* Al7Sb5As2 (R3m): mTASK computed Eg^dir 1.870 eV
* NbNi5 (C2/m): r²SCAN+rVV10 (remark: doubtful: it includes the strain energy of another functional's geometry) formation enthalpy -0.15 eV atom⁻¹